Q: What does scalar-relativistic MP2 give for the isolated neutral V–Ba diatomic system (lowest electronic state found, head-on collision, by centre-of-mass energy) (remark: not checked against measurements; less sure, as one determinant describes the pair poorly)?
A: The minimum interatomic separation R_min in a collision at 1 eV is 2.119 angstrom, the minimum interatomic separation R_min in a collision at 3 eV is 1.887 angstrom, the minimum interatomic separation R_min in a collision at 10 eV is 1.659 angstrom, the minimum interatomic separation R_min in a collision at 30 eV is 1.409 angstrom and the minimum interatomic separation R_min in a collision at 300 eV is 0.868 angstrom.